Calculated properties

## oxygen vacancy with incorporated nitrogen near the interface between amorphous Al2O3 and the amorphous InGaZnO4 beneath it, 1.4 Å into the a-Al2O3 from interface 2
TASK results
remark: one site in one model; shallow levels aren't counted; the passivant doesn't stay bonded at the defect; includes a wider rearrangement of the stack; a more oxidized form may be more stable; a charge that is stable in HSE06 wasn't tried in r2SCAN
preferred charge state for a Fermi level at the valence band top of amorphous InGaZnO4: 5 e